Simulation summary

HSE06 on r2SCAN geometries run on a-InGaZnO4 (low density, 5.24 g/cc), O atom (bonded to 1 In, 1 Ga and 1 Zn at 1.85 to 2.08 Å), defect-free, melt-quenched sample 4 (remark: such values missed their lab check; a learned potential made the glass) finished: quadrupole coupling C_Q of ¹⁷O = 5.70 MHz